Computed values

formula; symmetry; theory; result
Pb2CGe; R3m, rhombohedral; DFT (PBE); "electronic density of states near the Fermi level (within about 0.2 eV) 0.256 states/eV per atom; average Fermi velocity 5.633 10⁵ m/s"
ThCr2Si2-type SrPd2Sb2; -; DFT (PBE); electronic density of states near the Fermi level (within about 0.2 eV) 0.390 states/eV per atom